First-principles data

1. reduced-density amorphous InGaZnO4 (ρ = 5.24 g cm⁻³), Zn atom (bonded to 4 O; 2.86 Å from the defect) at an O vacancy (charge 0; the missing O was bonded to 2 Ga and 1 Zn; nearest metals Ga at 1.7 Å, Ga at 1.8 Å, Zn at 1.9 Å, Zn at 2.9 Å and Zn at 3.6 Å): HSE06 on r2SCAN geometries (remark: such values missed their lab check; a learned potential made the glass) nuclear quadrupole coupling constant C_Q of ⁶⁷Zn 36.2 MHz